{"formula": "wurtzite GaP", "sg": "P63mc", "case": "+2% biaxial strain in the (10-10) plane", "xc": "GFN1-xTB (tight binding)", "strain energy [meV/atom]": 7.742, "mean biaxial stress (tension positive) [GPa]": 2.681}
{"formula": "Tl2Ba2CuO6", "sg": "Cmce", "case": "-0.8% biaxial strain in the (001) plane", "xc": "PET-MAD-S 1.6 (machine-learned potential)", "strain energy [meV/atom]": 0.993, "mean biaxial stress (tension positive) [GPa]": -1.276}
{"formula": "rutile (TiO2)", "case": "+3% uniaxial strain along [001]", "xc": "DFT (LDA)", "strain energy [meV/atom]": 10.78, "uniaxial stress (tension positive) [GPa]": 11.26}
{"formula": "LaCuOS", "sg": "P4/nmm", "case": "-2% biaxial strain in the (001) plane", "xc": "PET-OMAD-S (machine-learned potential)", "strain energy [meV/atom]": 5.038, "mean biaxial stress (tension positive) [GPa]": -1.904}
{"formula": "cubic Ni20B6Sn3", "sg": "Fm-3m", "case": "+3% uniaxial strain along [111]", "xc": "PET-OMat-S (machine-learned potential)", "strain energy [meV/atom]": 5.595, "uniaxial stress (tension positive) [GPa]": 5.569}
{"formula": "orthorhombic AlNbO4", "sg": "Cmmm", "case": "+2% uniaxial strain along [001]", "xc": "SevenNet-l3i5 (machine-learned potential)", "strain energy [meV/atom]": 4.042, "uniaxial stress (tension positive) [GPa]": 6.059}
{"formula": "trigonal GaAl2As3", "sg": "P3m1", "case": "+1.2% biaxial strain in the (0001) plane", "xc": "PET-MAD-S 1.6+D3(BJ) (machine-learned potential)", "strain energy [meV/atom]": 3.124, "mean biaxial stress (tension positive) [GPa]": 1.818}
{"formula": "ε-Cu3Sn", "sg": "Pmmn", "case": "-3% uniaxial strain along [001], other dimensions held", "xc": "PET-OMAD-S (machine-learned potential)", "strain energy [meV/atom]": 5.816, "uniaxial stress (tension positive) [GPa]": -4.860}
{"formula": "chalcopyrite BeSiN2", "case": "+0.8% uniaxial strain along [001]", "xc": "DFT-PBEsol", "strain energy [meV/atom]": 0.492, "uniaxial stress (tension positive) [GPa]": 2.473}
{"formula": "monoclinic InGa5P6", "sg": "Cm", "case": "-1.5% biaxial strain in the (001) plane", "xc": "PET-OMat-S+D3(BJ) (machine-learned potential)", "strain energy [meV/atom]": 3.928, "mean biaxial stress (tension positive) [GPa]": -2.022}
{"formula": "Al2O3", "sg": "R3m", "case": "-3% biaxial strain in the (0001) plane, other dimensions held", "xc": "PET-OMAD-S (machine-learned potential)", "strain energy [meV/atom]": 34.30, "mean biaxial stress (tension positive) [GPa]": -21.61}
{"formula": "trigonal Cd2ZnSeTe2", "sg": "P3m1", "case": "+1.5% biaxial strain in the (0001) plane, other dimensions held", "xc": "Stillinger-Weber (force field)", "strain energy [meV/atom]": 4.956, "mean biaxial stress (tension positive) [GPa]": 1.732}